First-principles data

Ag1 Bi2 I8 Li1 [C2/m, #12] was studied in r2SCAN meta-GGA, where its mean distance from Ag to its 6 nearest neighbours equals 3.089 Å and its mean distance from Li to its 6 nearest neighbours equals 3.039 Å.

Ag4 Au1 Eu1 [Cmmm, #65] was studied in DFT (PBEsol), where its mean distance from Ag to its 6 nearest neighbours equals 2.782 Å.